Calculated properties

INT2 for Sc–O bond cleavage in ScCl2(H2O)-OSc(OH)2(H2O) (Sc2O3 cluster model) by aqueous HF2⁻, 3 further explicit waters, etchant at 1 mol/L, a path on which the metal first binds the new group; at this point: with the bond whole and a new group other than water on the metal by ωB97M-V/SMD//B3LYP-D4 → Wiberg bond index (WBI) for the Sc-O bond to the departing group 0.39, intrinsic atomic orbital partial charge on the central scandium atom 1.20 e, charge of the departing O atom in the intrinsic atomic orbital basis -0.85 e